Computed values

formula & case & method & distance from the Al centre to the nearest ligand H atom [Å] & maximum Al–H distance (central atom to ligand) [Å] & Al–N interatomic distance [Å] & minimum bond angle θ(H–Al–H) [deg] & largest ∠H–Al–H [deg] & smallest H–Al–N bond angle [deg] \\
\hline
gaseous AlH3(NEtMe2)⁺ & doublet, cation of: (ethyldimethylamine)trihydridoaluminium (DMEAA) & ωB97X-D3(BJ) & 1.556 & 1.683 & 1.936 & 54 & 130 & 106 \\